Computed values

formula, system, functional, result
gaseous SbClBr, name: bromochloroantimony, ωB97X-D3(BJ), internuclear separation R(Sb–Cl) 2.326 Å; internuclear separation R(Sb–Br) 2.467 Å; Br–Sb–Cl angle 98 deg
gaseous SbClBr2, name: dibromochloroantimony, ωB97X-D3(BJ), internuclear separation R(Sb–Cl) 2.322 Å; Sb–Br distance (center to ligand) 2.467 Å; Br-Sb-Br bond angle 97 deg; smallest Br–Sb–Cl valence angle 97 deg; widest angle at antimony between Sb–Br and Sb–Cl bonds 98 deg
gaseous SbCl2Br, -, PBE0-D3(BJ), "Sb-Cl bond distance, center to ligand 2.336 Å; Sb-Br bond distance, center to ligand 2.489 Å; intrinsic atomic orbital charge on the central Sb 1.01 e; q(Sb) of the central atom from Bader analysis 1.53 e"
gaseous SbCl3(OH2), -, PBE0-D3(BJ), "Sb-Cl bond distance, center to ligand 2.358 Å; Sb-O bond distance, center to ligand 2.757 Å; intrinsic atomic orbital charge on the central Sb 1.11 e; q(Sb) of the central atom from Bader analysis 1.66 e"
gaseous SbCl2, -, PBE0-D3(BJ), "Sb-Cl bond distance, center to ligand 2.336 Å; intrinsic atomic orbital charge on the central Sb 0.70 e; q(Sb) of the central atom from Bader analysis 1.08 e"
gaseous SbCl2I, -, PBE0-D3(BJ), "Sb-Cl bond distance, center to ligand 2.340 Å; Sb-I bond distance, center to ligand 2.706 Å; intrinsic atomic orbital charge on the central Sb 0.91 e; q(Sb) of the central atom from Bader analysis 1.41 e"